First-principles data

With ωB97M-V/SMD//B3LYP-D4, we obtain for the aqueous H$_{2}$O$_{2}$ + F⁻ oxidation of the Si–C bond of Si(OH)$_{2}$F–CH$_{3}$, a cluster model of low-κ OSG (3 further explicit waters, etchant at 1 mol/L, its parts already together, multistep oxidation) (remark: this method missed its lab check; probably too high, as this functional overestimates saddles with a long O-O bond) a free energy of activation ΔG$_{act}$ (25 °C, max. rise from reactants or any prior minimum) of 143.2 kJ/mol and a lg(k/s⁻¹) per bond from Eyring theory at 25 °C and c(preassociated etchant) = 1 mol/L of -12.3. Calculations on the aqueous cleavage of the Si-H bond of Si(SiH3)(OH)2-H (a cluster model of silicon) by acid hydrolysis with H3O⁺ (3 further explicit waters, etchant at 1 mol/L, direct path with no adduct) with DLPNO-CCSD(T)/CBS//B3LYP-D4 plus ωB97M-V/SMD solvation (remark: this method missed its lab check; probably too high, as the hydronium must stay beside the bond) yield a free energy of activation ΔG$_{act}$ (25 °C, max. rise from reactants or any prior minimum) of 122.0 kJ/mol and a per-bond log10 TST rate (rate in s⁻¹) for 1 M etchant at T = 25 °C of -8.6. Calculations on the aqueous cleavage of the Si-O bond of Si((CH2)3NH2)(OH)2-OSiH3 (a cluster model of a low-k film or a silane's monolayer) by H3PO4 (3 further explicit waters, etchant at 1 mol/L, associative path) with r2SCAN-D4/SMD//B3LYP-D4 (remark: this method missed its lab check) yield a free energy of activation ΔG$_{act}$ (25 °C, max. rise from reactants or any prior minimum) of 54.1 kJ/mol and a per-bond log10 TST rate (rate in s⁻¹) for 1 M etchant at T = 25 °C of 3.3. Calculations on oxidation by aqueous HO$_{2}$⁻ of the Ge–Ge bond in germanium modeled as a GeH$_{2}$(GeH$_{3}$)–GeH$_{3}$ cluster (no further explicit waters, etchant at 1 mol/L, one-step oxidation) with r2SCAN-D4/SMD//B3LYP-D4 (remark: this method missed its lab check; with so few waters the barrier may be far off; ωB97M-V's barriers for Ge and SiGe are far above those from measured etch rates) yield a free energy of activation ΔG$_{act}$ (25 °C, max. rise from reactants or any prior minimum) of 44.7 kJ/mol and a per-bond log10 TST rate (rate in s⁻¹) for 1 M etchant at T = 25 °C of 5.0.